Computed values

[a calculation of effective masses (r2SCAN on HSE06+D3's structure, without spin-orbit coupling)] BaYAgTe3 (Cmcm): hole effective mass in the lightest direction = 0.22 m_e, largest principal effective mass of holes = 0.65 m_e, energy separation between the highest and second-highest valence bands at the VBM k-point = 0.10 eV, closest approach in energy of the next band to the lowest conduction band in the vicinity of the CBM = 0.21 eV, minimum splitting between the top two valence bands near the VBM = 0.04 eV, average effective mass of the heavier carrier (r2SCAN) = 0.61 m_e
[a calculation of effective masses (r2SCAN on HSE06's structure, without spin-orbit coupling)] TlSbS2 (P4122): hole effective mass in the lightest direction = 0.45 m_e, largest principal effective mass of holes = 1.31 m_e, energy separation between the highest and second-highest valence bands at the VBM k-point = 0.16 eV, closest approach in energy of the next band to the lowest conduction band in the vicinity of the CBM = 0.60 eV, minimum splitting between the top two valence bands near the VBM = 0.11 eV, average effective mass of the heavier carrier (r2SCAN) = 0.80 m_e
[a calculation of effective masses (r2SCAN on HSE06's structure, without spin-orbit coupling)] GaAlN2 (Pmm2): hole effective mass in the lightest direction = 0.32 m_e, largest principal effective mass of holes = 41.94 m_e, energy separation between the highest and second-highest valence bands at the VBM k-point = 0.46 eV, closest approach in energy of the next band to the lowest conduction band in the vicinity of the CBM = 0.43 eV, minimum splitting between the top two valence bands near the VBM = 0.17 eV
[a calculation of effective masses (r2SCAN on HSE06's structure, without spin-orbit coupling)] LiTlSe (Pnma): hole effective mass in the lightest direction = 0.44 m_e, largest principal effective mass of holes = 1.40 m_e, energy separation between the highest and second-highest valence bands at the VBM k-point = 0.63 eV, closest approach in energy of the next band to the lowest conduction band in the vicinity of the CBM = 0.00 eV, minimum splitting between the top two valence bands near the VBM = 0.31 eV, average effective mass of the heavier carrier (r2SCAN) = 0.62 m_e
[a calculation of effective masses (r2SCAN on HSE06+D3's structure, without spin-orbit coupling)] Sn2SeBr2 (R-3m): hole effective mass in the lightest direction = 0.37 m_e, largest principal effective mass of holes = 0.52 m_e, energy separation between the highest and second-highest valence bands at the VBM k-point = 2.15 eV, closest approach in energy of the next band to the lowest conduction band in the vicinity of the CBM = 1.15 eV, minimum splitting between the top two valence bands near the VBM = 1.80 eV
[a calculation of effective masses (r2SCAN on HSE06's structure, without spin-orbit coupling)] monoclinic Cu2GeS3: hole effective mass in the lightest direction = 0.35 m_e, largest principal effective mass of holes = 3.19 m_e, energy separation between the highest and second-highest valence bands at the VBM k-point = 0.10 eV, closest approach in energy of the next band to the lowest conduction band in the vicinity of the CBM = 0.69 eV, minimum splitting between the top two valence bands near the VBM = 0.04 eV, r2SCAN-calculated heaviest directional mass among electrons and holes = 3.19 m_e
[r²SCAN] V2Tl4O7 (R-3m): hole effective mass in the lightest direction = 0.48 m_e, largest principal effective mass of holes = 4.11 m_e, hole density-of-states effective mass = 0.81 m_e, energy separation between the highest and second-highest valence bands at the VBM k-point = 0.54 eV, minimum splitting between the top two valence bands near the VBM = 0.44 eV, energy separation between the VBM and the opposite-spin valence band edge = 0.00 eV
[a calculation of effective masses (r2SCAN on HSE06's structure, without spin-orbit coupling)] kyawthuite (BiSbO4) (C2/c): hole effective mass in the lightest direction = 0.96 m_e, largest principal effective mass of holes = 17.12 m_e, energy separation between the highest and second-highest valence bands at the VBM k-point = 0.21 eV, closest approach in energy of the next band to the lowest conduction band in the vicinity of the CBM = 0.60 eV, minimum splitting between the top two valence bands near the VBM = 0.10 eV